Formula, Space group, Functional, Calculated density [g cm⁻³], Energy above the convex hull of competing phases [meV per atom], Cohesion energy [eV per atom], measured
H2O, "P42nm, no. 102", r2SCAN+rVV10, 1.64, 6, 3.57, "H2O (hexagonal, P63/mmc): cohesive energy = 3.3365 eV per atom (0 K); H2O (ice, P63/mmc): density = 916.7 kg/m³ (273 K)"
Ti2NbO2N3, "C2/m, no. 12", DFT (r2SCAN), 4.57, 11, 6.58, -